Simulation summary

Q: What does r2SCAN ΔSCF on r2SCAN+rVV10 geometries give for a surface Si atom (bonded to 3 Si, and to C of the adsorbate; 0.3 Å above the adsorbate-free surface's top heavy atom) beside reacted AlMe2Cl (split into CH3AlCl (on Si) and CH3 (on Si)) on bare 2×2 adatom–rest-atom reconstructed (111) face of Si (θ = 0.65 nm⁻²) (remark: its lab check passed, but had no case like this; the real surface's full reconstruction is left out; other products may be lower)?
A: The Si 2p3/2 core-level binding energy (CLBE, from the surface's pre-adsorption vacuum level, aligned to one measured peak) is 104.51 eV, the ΔE_B(Si 2p3/2) relative to the substrate line is 0.43 eV, the Si 2p3/2 BE shift from the substrate line (initial-state part only) is 0.49 eV and the Si 2p3/2 XPS shift due to final-state effects, measured from the substrate's own peak is -0.06 eV.